* Mo2RhPt (space group Pmm2): r2SCAN mean atoms-in-molecules (AIM) charge on Mo 0.76 e, mean atoms-in-molecules (AIM) charge on Rh -0.59 e, mean atoms-in-molecules (AIM) charge on Pt -0.94 e
* Zr₆PdAl (space group I4/mmm): r2SCAN Zr 4d electron count per atom (filled states) 3.1, mean energy of the filled zirconium 4d states measured from the Fermi level -1.56 eV, Pd 4d electron count per atom (filled states) 9.2, mean energy of the filled palladium 4d states measured from the Fermi level -3.58 eV, Al 3p electron count per atom (filled states) 2.4, mean energy of the filled aluminum 3p states measured from the Fermi level -2.60 eV
* Sr3OTe2 (space group C2/c): r2SCAN+rVV10 distance to the convex hull 53 meV/atom, cohesive energy per atom 4.60 eV/atom, crystal density 4.69 g/cm³, E_form (SOC) -2.316 eV/atom
* Ba₂LaPt₄Sn₃ (space group P4̄m2): r2SCAN volume 25.6 Å³/atom
* BaFeCoP₂ (space group I4̄m2): r2SCAN nearest-neighbour Co–P distance 2.23 angstrom, nearest-neighbour Fe–P distance 2.23 angstrom, nearest-neighbour Ba–P distance 3.35 angstrom
* MnSnO(PO₄) (space group P1̄): r2SCAN+U P 3p electron count per atom (filled states) 1.1, normalized first moment of the occupied P 3p projected density of states about the VBM -6.73 eV, O 2p electron count per atom (filled states) 5.1, normalized first moment of the occupied O 2p projected density of states about the VBM -4.29 eV
* SrIn₂O₄ (space group Pnma): r2SCAN ratio of bulk modulus to shear modulus 2.05, compressional wave velocity 5.96 km/s, sound velocity vT (shear mode) 3.24 km/s, mean sound speed 3.62 km/s, θD 455 K, amorphous limit of the lattice thermal conductivity 1.2 W/(m·K)
* BaZnNiF₇ (space group P2₁/c): r2SCAN+U nearest-neighbour Ni–F distance 1.77 angstrom, nearest-neighbour Zn–F distance 1.91 angstrom, nearest-neighbour Ba–F distance 2.62 angstrom
* AlMoSbO₆ (space group P3̄1c): r2SCAN in-plane (ab) electron effective mass 14 m0, c-axis electron effective mass 6.2 m0
* Mg2HfAu3 (space group P4/mmm): r2SCAN Hf 5d electron count per atom (filled states) 3.2, mean energy of the filled hafnium 5d states measured from the Fermi level -2.69 eV, Au 5d electron count per atom (filled states) 9.7, mean energy of the filled gold 5d states measured from the Fermi level -5.18 eV
* ZrNbPd₁₄ (space group P4/mmm): r2SCAN colour parameter L* 83, color coordinate a* -1, b* coordinate in CIELAB colour space 2, colour coordinate C* (CIELAB) 2
* MoNi₅Pt₆ (space group Immm): r2SCAN Mo 4d electron count per atom (filled states) 5.1, mean energy of the filled molybdenum 4d states measured from the Fermi level -3.70 eV, Ni 3d electron count per atom (filled states) 8.8, mean energy of the filled nickel 3d states measured from the Fermi level -1.93 eV, Pt 5d electron count per atom (filled states) 8.9, mean energy of the filled platinum 5d states measured from the Fermi level -3.98 eV